formula & system & method & remark & activation barrier from the adsorbed state [eV] & apparent activation energy (TS relative to the separated reactants) [eV] & reverse barrier height with respect to the products in their adsorbed state [eV] & overall barrier height, largest energy difference between any state and a later, higher one, counting desorption [eV] \\
\hline
α-cristobalite SiO₂(101) terminated by 4.9 non-geminal single silanol groups per nm² & reaction O-H* + SbI3 → O-SbI2* + HI (first ligand exchange), 1.63 nm² supercell & rev-vdW-DF2//r2SCAN+rVV10 & r2SCAN+rVV10 missed its lab check on barriers; a higher saddle may lie on the way & 0.89 & 0.21 & 0.09 & 1.19 \\